Q: What does SevenNet-0 (machine-learned potential) give for W<sub>2</sub>TiB<sub>2</sub> (tungsten titanium boride) (P4/mbm)?
A: The compression modulus is 264 GPa.

Task: estimate the HSE result for ordered CaMgSn<sub>0.25</sub>Ge<sub>0.75</sub> (I4mm).
Answer: compression modulus 46 GPa

Task: estimate the HSE result for CaLuSeS (R3m).
Answer: compression modulus 74 GPa

Q: What does GGA-PBEsol give for ordered Ba<sub>0.5</sub>Sr<sub>0.5</sub>PtGaSn<sub>2</sub> (Amm2)?
A: The compression modulus is 70 GPa.

Q: What does GGA-PBEsol give for CuAuGa<sub>2</sub>S<sub>4</sub> (copper gold gallium sulfide) (I-4)?
A: The compression modulus is 84 GPa.

Task: estimate the GFN1-xTB (tight binding) result for Pb3CdTe4 (C2/m).
Answer: compression modulus 73 GPa

Q: What does GGA-PBEsol give for antiperovskite La3InO (Pm-3m)?
A: The compression modulus is 73 GPa.

Task: estimate the PET-OMat-S (machine-learned potential) result for Pt<sub>9</sub>Al<sub>2</sub>Ga intermetallic (P-3m1).
Answer: compression modulus 213 GPa